First-principles data

β-Si3N4 | r²SCAN | mean CLTE (200 K) 0.3 ppm/°C | mean CLTE (300 K) 1.1 ppm/°C | mean CLTE (400 K) 1.8 ppm/°C | mean CLTE (500 K) 2.3 ppm/°C | mean CLTE (700 K) 2.9 ppm/°C | mean CLTE (1000 K) 3.3 ppm/°C; vs experiment: linear thermal expansion coefficient = 3.2 10⁻⁶/K (ceramic, 293 to 1273 K, hot-pressed, 0% open porosity)
BaCrTeO6 (space group C2) | r²SCAN and HSE06 (remark: signs depend on the cell's orientation) | e34 0.06 C/m2 | e36 0.08 C/m2
F9 Ir2 Pd1 (space group P321), temp. 300 K | r²SCAN | phonon thermal conductivity (κ_ph) 3.9 W/(m K) | isotopically pure lattice thermal conductivity 3.9 W/(m K) | lattice thermal conductivity including grain-boundary scattering (100 nm grains) 2.8 W/(m K) | thermal diffusivity α (lattice only) 1.5 mm²/s | C_V per unit volume 2.54 MJ/(m³ K) | heat-capacity-weighted anharmonic phonon linewidth as a percentage of frequency 4.3
ScAlCO (space group P63mc) | r²SCAN | root mean square atomic displacement (O, ∥ c, 298 K) 0.056 Å | root mean square atomic displacement (O, ⊥ c, 298 K) 0.071 Å
Li1 Nb2 O5 (space group Cmcm) | r²SCAN | intraband plasma frequency Ω_p 1.9 eV | root mean square electron velocity on the Fermi surface 0.35 ×10⁶ m/s | logarithmic average phonon frequency ω_log 35 meV | Allen–Dynes root-mean-square phonon frequency ω_2 46 meV | electron-phonon coupling constant λ times mean square phonon energy 490 meV² | energy below which phonons contribute 50% of the EPC constant λ 37 meV
Al5 Co2 (space group P6_3/mmc) | r²SCAN | vibrational Helmholtz energy A_vib at 50 K 50 meV per atom | vibrational Helmholtz energy A_vib at 100 K 49 meV per atom | vibrational Helmholtz energy A_vib at 200 K 39 meV per atom | vibrational Helmholtz energy A_vib at 298 K 20 meV per atom | vibrational Helmholtz energy A_vib at 600 K -76 meV per atom | vibrational Helmholtz energy A_vib at 1000 K -262 meV per atom
Al1 Ga1 N2 (space group I-42d), conduction electrons | r²SCAN with spin–orbit coupling | maximum S²σ/τ at 300 K 2.1 ×10¹⁰ W/(m K² s) | maximum S²σ/τ at 600 K 9.5 ×10¹⁰ W/(m K² s) | maximum S²σ/τ at 900 K 23 ×10¹⁰ W/(m K² s)
C54 TiGe2 | r²SCAN | mean CLTE (1000 K) 13.5 ppm/°C
AgZnPS4 (space group Pna21) | r²SCAN | rms atomic displacement of silver per Cartesian direction at 298 K 0.156 Å | rms atomic displacement of zinc per Cartesian direction at 298 K 0.117 Å | rms atomic displacement of phosphorus per Cartesian direction at 298 K 0.092 Å | rms atomic displacement of sulfur per Cartesian direction at 298 K 0.110 Å
Be1 P2 (space group P4_12_12) | r²SCAN | rms atomic displacement of beryllium per Cartesian direction at 298 K 0.083 Å | rms atomic displacement of phosphorus per Cartesian direction at 298 K 0.071 Å
CaP2N4 (space group Cc) | r²SCAN | pressure dependence ∂ν_i/∂P of the highest-frequency vibration 6.4 cm-1/GPa | mode gamma of the highest-energy phonon 0.58 | minimum Grüneisen coefficient of vibrational modes with wavenumbers of at least 50 cm-1 0.12 | B 112 GPa
Be1 Te2 Zn1 (space group Pmn2_1) | r²SCAN+rVV10 | rms atomic displacement of zinc per Cartesian direction at 298 K 0.114 Å | rms atomic displacement of beryllium per Cartesian direction at 298 K 0.109 Å | rms atomic displacement of tellurium per Cartesian direction at 298 K 0.095 Å
Mg3 Mn1 S4 (space group P2/c), temp. 300 K | r²SCAN | phonon thermal conductivity along the a axis 5.5 W/(m K) | lattice contribution to the b-axis thermal conductivity 5.4 W/(m K) | κ_L along c 5.6 W/(m K)
Ag3Sn2Ge3P6 (space group I-43m) | r²SCAN | rms atomic displacement of silver per Cartesian direction at 298 K 0.124 Å | rms atomic displacement of tin per Cartesian direction at 298 K 0.094 Å | rms atomic displacement of germanium per Cartesian direction at 298 K 0.084 Å | rms atomic displacement of phosphorus per Cartesian direction at 298 K 0.087 Å
Ruddlesden–Popper SrDy2Al2O7 | r²SCAN | centre of the most intense infrared absorption band 469 cm^-1 | IR intensity of the most intense mode 2803 km/mol | total infrared absorption intensity 9397 km/mol | largest ω_LO among the polar modes 807 cm^-1
Cu2CdGeTe2Se2 (space group C2), at 300 K | r²SCAN+rVV10 | third-order force as a percentage of the second-order force for classical thermal displacements 22 | percent 4-phonon contribution to τ⁻¹ of heat-carrying phonons 16 | percentage contribution of tunneling to thermal conductivity 2